crystal; symmetry; system; theory; remark; formation energy [eV]
LaFeSi3; I4mm, tetragonal; neutral iron vacancy defect, 25-atom cell, from the pure elements; GGA-PBEsol; -; 2.12
Ni5SiSe2; -; neutral selenium vacancy defect in a sheet, 32-atom cell, from the pure elements; PET-OMat-S (machine-learned potential); -; 2.08
Mg2ZnO3; Ama2; neutral Mg interstitial, 24-atom cell, from the pure elements; HSE06; doubtful: it includes the strain energy of another functional's geometry; -0.73
TiCoNi2Al4; P4/mmm, tetragonal; neutral hydrogen interstitial, 32-atom cell, from the pure elements; GGA-PBEsol; -; -0.01
Pd4NiCuSn2; Pmmm, orthorhombic; neutral tin-on-palladium antisite defect (site 1 of 3), 32-atom cell, from the pure elements; r2SCAN+SOC; doubtful: it includes the strain energy of another functional's geometry; 1.66
Sc3Pd12Sb; P4/mmm, tetragonal; neutral palladium-on-scandium antisite defect (site 2 of 2), 32-atom cell, from the pure elements; r²SCAN; -; 3.44
MgCd2Zn4S7; Cm; neutral S vacancy (site 1 of 7), 28-atom cell, from the pure elements; r²SCAN; -; 4.23
TiSn3S6Se2; R-3m, rhombohedral; neutral lithium interstitial, 24-atom cell, from the pure elements; LDA; doubtful: it includes the strain energy of another functional's geometry; -2.66
Cr2NbMoN4; P3m1; neutral N interstitial, 32-atom cell, from the pure elements; vdW-DF2; doubtful: it includes the strain energy of another functional's geometry; 3.86
Li5NBr2; Immm, orthorhombic; neutral nitrogen-on-bromine antisite defect, 40-atom cell, from the pure elements; LDA; doubtful: it includes the strain energy of another functional's geometry; 6.50
Co13Pd; Cm, monoclinic; neutral cobalt vacancy defect (site 3 of 13), 42-atom cell, Pd-rich; HSE06; doubtful: it includes the strain energy of another functional's geometry; 0.50
TiSnS4; P3m1, trigonal; neutral interstitial sulfur, 36-atom cell, from the pure elements; r2SCAN+D3(BJ); -; 0.79
NiGeP3; Cc, monoclinic; neutral nickel vacancy defect, 30-atom cell, from the pure elements; r2SCAN+rVV10; -; 2.10
ZnMoO4; C2/m, monoclinic; neutral zinc vacancy defect (site 2 of 2), 24-atom cell, from the pure elements; r2SCAN+SOC; -; 5.61
Zr2VNi3; R-3m, rhombohedral; neutral zirconium vacancy defect, 24-atom cell, from the pure elements; MS1; doubtful: it includes the strain energy of another functional's geometry; 1.43
Mg3Cd2ZnSe6; P3m1; neutral Mg vacancy (site 1 of 3), 48-atom cell, from the pure elements; mBEEF; doubtful: it includes the strain energy of another functional's geometry; 5.21
Hf6RuAl2; P-62m; neutral Hf vacancy (13-fold site), 27-atom cell, from the pure elements; TPSS; doubtful: it includes the strain energy of another functional's geometry; 3.39
Hf3Zr3GaBi2; P-62m, hexagonal; neutral hafnium-on-zirconium antisite defect, 27-atom cell, from the pure elements; r2SCAN+rVV10; -; 0.45
Cu7P; Fm-3m; neutral Cu vacancy (next to 10 Cu and 2 P), 32-atom cell, P-rich; GGA-PBEsol; -; 0.74
Ge6SiC; P1; neutral Ge vacancy (site 1 of 6), 32-atom cell, from the pure elements; GGA-PBEsol; -; 1.68
In5GaPSb5; Cm, monoclinic; neutral antimony vacancy defect (site 2 of 5), 36-atom cell, from the pure elements; r²SCAN; doubtful; 2.27
La2Pt2SbP; P3m1; neutral Sb vacancy, 24-atom cell, from the pure elements; GGA-PBEsol; -; 1.98
Ir2B3; P63/mmc, hexagonal; neutral oxygen interstitial, 70-atom cell, Ir-rich; r²SCAN; doubtful: the cells may differ in a second way, such as a distortion that only some of them made, so their differences needn't come from the stated change; 0.11
RhCo2Ni; P4mm, tetragonal; neutral cobalt-on-nickel antisite defect, 32-atom cell, from the pure elements; r²SCAN; -; -0.06
Ru3Co3Ge2Si4; Amm2, orthorhombic; neutral cobalt-on-germanium antisite defect, 36-atom cell, from the pure elements; HSE06; doubtful: it includes the strain energy of another functional's geometry; -0.03
SrMg2Y; P4/mmm, tetragonal; neutral strontium vacancy defect, 32-atom cell, from the pure elements; PET-OMat-S (machine-learned potential); -; 1.50
CdHg2S3; C2, monoclinic; neutral mercury vacancy defect, 24-atom cell, from the pure elements; r2SCAN+D3(BJ); -; 2.24
Sc5CN4; I4/m; neutral Sc vacancy (next to 2 C and 4 N), 30-atom cell, from the pure elements; HSE06; doubtful: it includes the strain energy of another functional's geometry; 9.80
kaliochalcite (KH3Cu2S2O10); -; neutral copper vacancy defect, 36-atom cell, from the pure elements; GGA-PBEsol; -; 2.11
Fe2Pt5Pd5; C2/m; neutral Pt-on-Pd antisite (next to 2 Fe, 5 Pd and 5 Pt), 36-atom cell, from the pure elements; r²SCAN; -; -0.10
SrZn2P2; P-3m1, trigonal; neutral interstitial zinc, 30-atom cell, from the pure elements; r²SCAN; -; 2.60
LuAlO3; Imma, orthorhombic; neutral lutetium vacancy defect, 40-atom cell, from the pure elements; WC; doubtful: it includes the strain energy of another functional's geometry; 12.78